BHOC(CH₃)(CHC(CH₃)(O))* → BOC(CH₃)(CHC(CH₃)(O))* + H* on Rh(100) by optB88-vdW//rev-vdW-DF2 (remark: the same calculation in rev-vdW-DF2 missed its lab check; a bond is so stretched that an adsorbate may be little more than its pieces) => activation energy from the adsorbed reactant 0.01 eV